Simulation summary

MS-B86bl predicts that a (10-10)-oriented surface of Ca2 Ga3 Ru1 [P6_3/mmc, No. 194] (4.7 Å thick layer) has a N(E) within ~0.2 eV of EF of 0.731 states/eV per atom.

MACE-MPA-0 (machine-learned potential) gives stannic oxide [C2/m, No. 12] a compression modulus of 127 GPa. Measurements on SnO2 (cassiterite, P42/mnm) find a bulk modulus of 200 GPa (isothermal).

N12 gives Ag3 Au1 In1 Ni6 Sn1 [P3m1, No. 156] a N(E) within ~0.4 eV of EF of 0.946 states/eV per atom and a mixing energy relative to Ni6AuAg3In2 and Ni6AuAg3Sn2 in the P3m1 structure of -2.863 meV per atom.

r²SCAN predicts that Cr1 Fe1 Pd5 Pt1 [Amm2, No. 38] has a computed bandgap energy of 0.00 eV.

HSE06 predicts that a (10-10)-oriented surface of Ag3 In1 Mg2 [P-3m1, No. 164] (8.1 Å thick layer) has a computed bandgap energy of 0.00 eV.

HSE06 predicts that a neutral Va_Te center (site 3 of 8) in Mo2 Ru1 Te4 [P1, No. 1] (28-atom simulation cell) has a computed width of the largest electronic gap close to EF of 0.466 eV and a computed energy gap between occupied and unoccupied states of 0.466 eV.

HISS predicts that In3 Ni5 Sn2 [Cmcm, No. 63] has a computed bandgap energy of 0.00 eV.

PBEsol gives Co1 Fe4 Ni3 [I4/mmm, No. 139] a cell spin magnetic moment of 53.11 Bohr magnetons and a largest local spin magnetic moment μ_spin of 2.528 Bohr magnetons.

r²SCAN predicts that an As_Bi center in Au3 Bi1 Mg2 [P4/mmm, No. 123] (1-in-4 replacement) has a substitutional energy of 0.54 eV.

PBEsol predicts that a Ge_O center (1-fold site) in tetragonal perovskite lead titanium oxide (1-in-18 replacement) (remark: doubtful) has a computed width of the largest electronic gap close to EF of 0.881 eV.

MACE-MPA-0+D3(BJ) (machine-learned potential) gives a (110)-oriented surface of Be1 C1 N2 [I-42d, No. 122] (5.4 Å thick layer) a surface energy σ of 0.25 J/m^2.

PET-MAD-S 1.6 (machine-learned potential) gives Ag2 Au8 Ga1 In1 [C2/m, No. 12] a VRH shear modulus G of 13.48 GPa, a Hill-averaged Young's modulus of 38.74 GPa, a Γ-point frequency of the computational cell's topmost phonon branch of 152.4 1/cm, a mixing energy relative to Au4AgGa and Au4AgIn in the Cmmm structure of 0.122 meV per atom, a Poisson's ratio (Voigt–Reuss–Hill average) of 0.437 and a longitudinal acoustic velocity (polycrystalline average) of 2.803 km/s.

HSE06 gives a (0001)-oriented surface of Au7 In6 Sb2 [P-3m1, No. 164] (18.7 Å thick layer) (remark: doubtful) an E_vac − EF of 3.86 eV.

r²SCAN predicts that a (11-20)-oriented surface of Ga4 Ni3 Sr3 [R3m, No. 160] (10.3 Å thick layer) has an E_vac − EF of 2.99 eV.

PBEsol gives BaAg2Al2 [P4/nmm] a lowest optical phonon frequency at Γ (imaginary shown as negative) of 42.48 1/cm.

LDA predicts that the (10-11) surface of Nb7Rh6 [R-3m] (13.3 Å film) has an E_vac − EF of 4.13 eV.

PBEsol predicts that 5H-CaAlSi has a N(E) within ~0.4 eV of EF of 0.335 states/eV per atom.

HSE06 gives a Nb_Ta center in C4 Ta1 W1 Zr2 [P2/m, No. 10] (1-in-4 replacement) a substitutional energy of 0.17 eV.

OFR2 predicts that Ta substituting for Te in Fr4TeO5 [I4] (1 in 4) (remark: doubtful: it includes the strain energy of another functional's geometry) has a substitutional energy of -5.14 eV.

r²SCAN predicts that Ag1 Ba1 Nb6 O9 [Cm, No. 8] (near configuration) has a N(E) within ~0.4 eV of EF of 0.226 states/eV per atom.

PBEsol predicts that Ag2 Cu1 Sb1 Se4 [I-42m, No. 121] has a lowest optical phonon frequency at Γ (imaginary shown as negative) of 39.47 1/cm.

LDA gives a (001)-oriented surface of K2 Pd3 Te4 [Fmmm, No. 69] (6.7 Å thick layer) a computed lowest direct bandgap of 0.844 eV.

HSE06+D3(BJ) gives Sb2Se2Te [C2/m] a computed bandgap energy of 0.72 eV.

r2SCAN-L gives a neutral Sn_Ni center (site 1 of 3) in Ni4 Sb3 Sn1 Sr2 [P-4m2, No. 115] (30-atom supercell, elemental reference states) (remark: doubtful: it includes the strain energy of another functional's geometry) a defect formation energy of 1.59 eV.